First-principles data

We ran HISS on CsVCl₆(110) surface (F-43m) (14.2-Å-thick slab) (remark: doubtful: it includes the strain energy of another functional's geometry) and found that its specific surface energy is 0.0 J/m2.
We ran DFT-HSE06 on Zr₂BTe(11-20) surface (P6₃/mmc) (9.0-Å-thick slab) (remark: doubtful: it includes the strain energy of another functional's geometry) and found that its specific surface energy is 1.8 J/m2.
When the (100) surface of BaCuGe3 (I4mm) (4.5 Å film) is calculated with DFT-HSE06 (remark: doubtful: it includes the strain energy of another functional's geometry), the specific surface energy is 0.7 J/m2.
We ran DFT-HSE06 on NbWMo₄(010) surface (Cmm2) (11.2-Å-thick slab) (remark: doubtful: it includes the strain energy of another functional's geometry) and found that its specific surface energy is 3.2 J/m2.
We ran SOGGA on VW₈(100) surface (I4/mmm) (18.8-Å-thick slab) (remark: doubtful: it includes the strain energy of another functional's geometry) and found that its specific surface energy is 4.5 J/m2.
We ran MACE-MPA-0 (machine-learned potential) on Al₃PAs₂(10-10) surface (P6₃mc) (3.4-Å-thick slab) and found that its specific surface energy is 0.6 J/m2.
When Ti₂WCu₄Al(100) surface (P2₁/m) (11.6-Å-thick slab) is calculated with r2SCAN+SOC (remark: doubtful: it includes the strain energy of another functional's geometry), the specific surface energy is 2.3 J/m2.
We ran DFT-PBEsol on the (001) surface of GeSiO4 (P-421m) (11.2 Å film) and found that its specific surface energy is 2.6 J/m2.
We ran SevenNet-0 (machine-learned potential) on zircon-type holmium arsenate(110) surface (5.0-Å-thick slab) and found that its specific surface energy is 0.8 J/m2.
We ran MACE-MPA-0 (machine-learned potential) on the (010) surface of Ta3Nb2Fe (Cmmm) (13.5 Å film) and found that its specific surface energy is 2.3 J/m2.
We ran DFT-HSE06 on the (001) surface of Ru2Si (C2/m) (5.4 Å film) (remark: doubtful: it includes the strain energy of another functional's geometry) and found that its specific surface energy is 2.6 J/m2.
When Heusler ErAu₂In(110) surface (4.9-Å-thick slab) is calculated with DFT-r2SCAN, the specific surface energy is 0.9 J/m2.
We ran DFT-PBEsol on double perovskite La₂ZnIrO₆(010) surface (5.7-Å-thick slab) and found that its specific surface energy is 1.4 J/m2.
When the (100) surface of Sr2Pd2Ga (Fdd2) (5.1 Å film) is calculated with SG4 (remark: doubtful: it includes the strain energy of another functional's geometry), the specific surface energy is 1.0 J/m2.
When the (110) surface of Sc3Hf4Zr4 (Immm) (7.7 Å film) is calculated with r2SCAN+SOC (remark: doubtful: it includes the strain energy of another functional's geometry), the specific surface energy is 1.6 J/m2.